Simulation summary

compound & case & theory & remark & Ga 1s binding energy shift without final-state effects, relative to the Ga average in the defect-free film [eV] & Ga 1s BE shift (initial state only, same atom, defective minus pristine) [eV] \\
\hline
glassy InGaZnO$_{4}$ & Ga atom (bonded to 5 O; 3.93 Å from the defect) at an O vacancy (charge 0; the missing O was bonded to 2 In and 1 Ga; nearest metals In at 1.4 Å, Ga at 1.7 Å, In at 2.2 Å, Ga at 3.7 Å and Ga at 3.7 Å) & DFT-r2SCAN & not checked against measurements; a learned potential made the glass; with the core hole its sign may differ & 0.14 & 0.10 \\